DFT results

Within r2SCAN meta-GGA, Yb<sub>2</sub>Sn (P6<sub>3</sub>/mmc, no. 194) is found to have a reflectance (λ = 450 nm) of 55 %, a reflectance (λ = 550 nm) of 53 %, a reflectance (λ = 633 nm) of 48 % and a reflectance (λ = 650 nm) of 47 %.
Within r2SCAN meta-GGA, YPd<sub>5</sub>Au<sub>2</sub> (I4/mmm, no. 139) is found to have a reflectance (λ = 450 nm) of 53 %, a reflectance (λ = 550 nm) of 55 %, a reflectance (λ = 633 nm) of 59 % and a reflectance (λ = 650 nm) of 60 %.
Sc<sub>4</sub>PtCu<sub>2</sub>Zn (R-3m, no. 166) was studied in r2SCAN meta-GGA, where its reflectance (λ = 450 nm) equals 33 %, its reflectance (λ = 550 nm) equals 41 %, its reflectance (λ = 633 nm) equals 49 % and its reflectance (λ = 650 nm) equals 51 %.
YSc<sub>2</sub>Ga<sub>9</sub> (P4/mmm, no. 123) was studied in r2SCAN meta-GGA, where its reflectance (λ = 450 nm) equals 70 %, its reflectance (λ = 550 nm) equals 71 %, its reflectance (λ = 633 nm) equals 68 % and its reflectance (λ = 650 nm) equals 68 %.
Within r2SCAN meta-GGA, Ta2Mn3Si (P63/mmc) is found to have a reflectance (λ = 450 nm) of 54 %, a reflectance (λ = 550 nm) of 57 %, a reflectance (λ = 633 nm) of 59 % and a reflectance (λ = 650 nm) of 59 %.
Within r2SCAN meta-GGA, Nb<sub>4</sub>SnC<sub>2</sub>As (P-6m2, no. 187) is found to have a reflectance (λ = 450 nm) of 45 %, a reflectance (λ = 550 nm) of 53 %, a reflectance (λ = 633 nm) of 52 % and a reflectance (λ = 650 nm) of 53 %.
Within r2SCAN meta-GGA, ZrTi2Ni4P4 (Pm) is found to have a reflectance (λ = 450 nm) of 48 %, a reflectance (λ = 550 nm) of 50 %, a reflectance (λ = 633 nm) of 50 % and a reflectance (λ = 650 nm) of 50 %.
Within r2SCAN meta-GGA, Rh<sub>6</sub>Sn<sub>3</sub>B<sub>2</sub>Bi<sub>2</sub> (P-62m, no. 189) is found to have a reflectance (λ = 450 nm) of 47 %, a reflectance (λ = 550 nm) of 46 %, a reflectance (λ = 633 nm) of 51 % and a reflectance (λ = 650 nm) of 53 %.
Within r2SCAN meta-GGA, Zr2CuZn3 (P63/mmc) is found to have a reflectance (λ = 450 nm) of 48 %, a reflectance (λ = 550 nm) of 53 %, a reflectance (λ = 633 nm) of 57 % and a reflectance (λ = 650 nm) of 59 %.
Within r2SCAN meta-GGA, ScNi<sub>2</sub>In (Pmma, no. 51) is found to have a reflectance (λ = 450 nm) of 53 %, a reflectance (λ = 550 nm) of 56 %, a reflectance (λ = 633 nm) of 57 % and a reflectance (λ = 650 nm) of 59 %.
Sr3Pd4As4 (Pmmm) was studied in r2SCAN meta-GGA, where its reflectance (λ = 450 nm) equals 36 %, its reflectance (λ = 550 nm) equals 37 %, its reflectance (λ = 633 nm) equals 37 % and its reflectance (λ = 650 nm) equals 37 %.
Within r2SCAN meta-GGA, Ti<sub>3</sub>SnB (Pm-3m, no. 221) is found to have a reflectance (λ = 450 nm) of 52 %, a reflectance (λ = 550 nm) of 45 %, a reflectance (λ = 633 nm) of 48 % and a reflectance (λ = 650 nm) of 48 %.